| formula | space group | system | functional | defect formation energy [eV] |
|---|---|---|---|---|
| RbTlClBr | P4/mmm | neutral Tl vacancy, 32-atom cell, from the pure elements | r2SCAN meta-GGA | 2.4 |